Computed values

## Rb2AgBiCl6 (I4/m)
r2SCAN+D3(BJ)-ATM results
hole mass (harmonic mean over directions): 0.538 m_e

## Tl2ReBr6 (C2/m), sheet, 2 layers
rVV10 results
remark: not the ground state; doubtful
hole mass (harmonic mean over directions): 1.491 m_e

## TiSnPtS4Se2 (Cm)
r2SCAN+D3(BJ) results
hole mass (harmonic mean over directions): 0.616 m_e
energy of mixing from Sn2PtS4Se2 and Ti2PtS4Se2 in the Cm structure: 15.09 meV/atom

## GaAl4AsSb4 (Imm2)
GGA-PBEsol results
hole mass (harmonic mean over directions): 0.150 m_e
shear modulus (Hill average): 30.77 GPa
Young's modulus (Hill average): 77.96 GPa
Poisson's ratio (Hill average): 0.267
Vickers hardness (empirical estimate): 4.646 GPa

## LiTaNb2O8 (P-1)
r²SCAN results
remark: doubtful
hole mass (harmonic mean over directions): 2.295 m_e

## Be3HgMg2Te6 (Cm)
r²SCAN results
hole mass (harmonic mean over directions): 0.452 m_e

## 2H-SnS2, two-dimensional (2D) nanosheet, 2-layer slab
r2SCAN+rVV10 results
hole mass (harmonic mean over directions): 0.439 m_e

## Sr6N2BiSb (Fm-3m)
r²SCAN results
hole mass (harmonic mean over directions): 0.238 m_e
shear modulus (Hill average): 40.87 GPa
Young's modulus (Hill average): 95.93 GPa
energy of mixing from Sr3NBi and Sr3NSb in the Pm-3m structure: 0.533 meV/atom
Poisson's ratio (Hill average): 0.174
longitudinal speed of sound in a polycrystal: 4.467 km/s

## BeAg2SnTe2S2 (C2)
r²SCAN results
hole mass (harmonic mean over directions): 0.284 m_e
energy of mixing from BeAg2SnS4 and BeAg2SnTe4 in the I-4 structure: 32.42 meV/atom

## CdAl4SbAs3Se (Pm)
r²SCAN results
hole mass (harmonic mean over directions): 0.308 m_e

## Rb3Cd2Cl7 (I4/mmm)
r²SCAN results
remark: doubtful
hole mass (harmonic mean over directions): 2.010 m_e

## MgHg2S3 (Cmc21)
optPBE-vdW results
hole mass (harmonic mean over directions): 0.311 m_e

## ZrSnSe4 (Cmc21)
MS-PBEl results
hole mass (harmonic mean over directions): 0.466 m_e

## CaGe4O9 (C2)
GGA-PBEsol results
remark: doubtful
hole mass (harmonic mean over directions): 3.907 m_e

## Sr2MoW3S12 (C2)
GGA-PBEsol results
remark: doubtful
hole mass (harmonic mean over directions): 1.075 m_e

## Sn2PtSe6 (R-3), two-dimensional (2D) nanosheet, 2-layer slab
DFT-LDA results
hole mass (harmonic mean over directions): 1.224 m_e